Calculated properties

Calculations on gaseous InCl2(NiPr2) (name: dichloro(diisopropylamido)indium) with G0W0@ωB97X-D3(BJ)//ωB97X-D3(BJ) (remark: not checked against measurements) yield a binding energy of occupied level 26, counted from the highest, with levels of like energy grouped of 25.4 eV, a binding energy of occupied level 27, counted from the highest, with levels of like energy grouped of 25.4 eV, a binding energy of occupied level 28, counted from the highest, with levels of like energy grouped of 25.6 eV, a binding energy of occupied level 29, counted from the highest, with levels of like energy grouped of 25.8 eV and a binding energy of occupied level 30, counted from the highest, with levels of like energy grouped of 28.0 eV.